DFT results

formula; space group; case; method; result; lab value
Sc5Os2O12; C2/m, monoclinic; -; r²SCAN; "density 6.15 g/cm³; energy above competing phases 40 meV/atom; cohesive energy 6.58 eV/atom"; -
Mo17SiS36; P-6m2, hexagonal; -; HSE06+D3; "density 5.18 g/cm³; energy above competing phases 70 meV/atom"; -
Cs2PbW3O12; P4332, cubic; -; r²SCAN; "density 7.04 g/cm³; energy above competing phases 13 meV/atom; cohesive energy 5.61 eV/atom"; -
CsNa3In4Te8; Cc, monoclinic; -; r2SCAN+rVV10; "density 4.63 g/cm³; energy above competing phases 38 meV/atom; cohesive energy 2.91 eV/atom"; -
Pd2Si; P-62m; -; r²SCAN; "density 9.45 g/cm³; energy above competing phases -102 meV/atom; cohesive energy 4.97 eV/atom; states at Fermi level 0.19 per eV per atom"; density = 9.6 g/cm³
CaHf2SnS6; C2/m, monoclinic; -; r2SCAN+rVV10; "density 4.80 g/cm³; energy above competing phases 64 meV/atom; cohesive energy 5.38 eV/atom"; -
Zr5Si4; Pnma, orthorhombic; -; r²SCAN; "density 5.66 g/cm³; energy above competing phases 8 meV/atom; cohesive energy 6.18 eV/atom; states at Fermi level 0.43 per eV per atom"; Zr5Si4 (P41212): density = 5.682 g/cm³ (X-ray)
Sc3WRu4; Im-3m, cubic; -; r²SCAN; "density 9.55 g/cm³; cohesive energy 6.18 eV/atom; states at Fermi level 0.298 per eV per atom"; -
W3Ir29; Pm-3m, cubic; spin-unpolarized; r²SCAN; "density 22.21 g/cm³; cohesive energy 7.31 eV/atom; states at Fermi level 0.77 per eV per atom"; -
Sr5ZnSn2N2; P4/mmm, tetragonal; -; r²SCAN; "density 4.85 g/cm³; energy above competing phases 37 meV/atom; cohesive energy 3.38 eV/atom; states at Fermi level 0.28 per eV per atom"; -
RaSn2Se5; Pbam, orthorhombic; -; r2SCAN+rVV10; "density 5.90 g/cm³; energy above competing phases 85 meV/atom; cohesive energy 3.61 eV/atom"; -
Zn4GeSiO8; F-43m; -; r²SCAN; "density 5.83 g/cm³; energy above competing phases 76 meV/atom; cohesive energy 4.59 eV/atom"; -